First-principles data

1. interstitial carbon near the 4H-SiC(112̄0)/SiO₂ interface, 0.8 Å into the amorphous SiO2 from interface 1, bonded to 1 C + 1 O at charge +2, bonded to 1 C + 1 O + 1 Si at charge 0: HISS (remark: one site in one model; the same calculation in HSE06 missed its lab check) (+2/0) charge transition level above the VBM of 4H-SiC 1.57 eV